First-principles data

With r2SCAN, we obtain for Sc3RhIn3Si2 (P-62m) a product of resistivity and electron mean free path along the least favourable axis of 31.7 ×10⁻¹⁶ Ω m². Calculations on Sc2Pt2Al (C2/c) with r2SCAN yield a product of resistivity and electron mean free path along the least favourable axis of 32.8 ×10⁻¹⁶ Ω m². With r2SCAN, we obtain for ZrFe6Al6 (Immm) a product of resistivity and electron mean free path along the least favourable axis of 30.4 ×10⁻¹⁶ Ω m² and a current spin polarization of 3 %. With r2SCAN, we obtain for TiTaPdCu (P4mm) a product of resistivity and electron mean free path along the least favourable axis of 20.9 ×10⁻¹⁶ Ω m². Calculations on Au4In3Si (Pmm2) with r2SCAN yield a product of resistivity and electron mean free path along the least favourable axis of 19.2 ×10⁻¹⁶ Ω m². With r2SCAN, we obtain for Au14SnGe (Amm2) a product of resistivity and electron mean free path along the least favourable axis of 14.0 ×10⁻¹⁶ Ω m². With r2SCAN, we obtain for AgZnGa4 (P2/c) a product of resistivity and electron mean free path along the least favourable axis of 13.2 ×10⁻¹⁶ Ω m². Calculations on Nb5Sn (Cmmm) with r2SCAN yield a product of resistivity and electron mean free path along the least favourable axis of 17.2 ×10⁻¹⁶ Ω m². Calculations on Mg4Pt5In (P4/mmm) with r2SCAN yield a product of resistivity and electron mean free path along the least favourable axis of 14.5 ×10⁻¹⁶ Ω m². With r2SCAN, we obtain for EuRhGe3 (I4mm) a product of resistivity and electron mean free path along the least favourable axis of 22.5 ×10⁻¹⁶ Ω m². With r2SCAN, we obtain for Ta5CrFe4 (P4/mmm) a product of resistivity and electron mean free path along the least favourable axis of 21.7 ×10⁻¹⁶ Ω m² and a current spin polarization of 34 %. With r2SCAN, we obtain for Sr5Au3 (I4/mcm) a product of resistivity and electron mean free path along the least favourable axis of 42.1 ×10⁻¹⁶ Ω m².